Calculated properties

Compound	Space group	System	Method	Result
tetragonal GaCd2CuTe4	I-42m, No. 121	-	HSE06 hybrid DFT	lattice constant a 6.290 Å; lattice constant c 12.69 Å; density 5.746 g/cm³; mean distance to the nearest neighbour 2.686 Å
CoBiS	Pmn21	+2.25% biaxial strain in the (010) plane	SevenNet-l3i5 (machine-learned potential)	energy relative to the unstrained cell 6.748 meV/atom; mean in-plane stress, positive in tension 2.606 GPa
tetragonal GaAu2Y3	P4/mmm, No. 123	-	PET-MAD-S 1.6 (machine-learned potential)	elastic constant C44 32.12 GPa; Poisson's ratio (Hill average) 0.324; longitudinal speed of sound in a polycrystal 3.579 km/s; transverse speed of sound in a polycrystal 1.825 km/s; elastic Debye temperature 213.9 K
monoclinic AuLaS2	C2/m, No. 12	-	DFT (PBEsol)	volume 27.1 Å³ per atom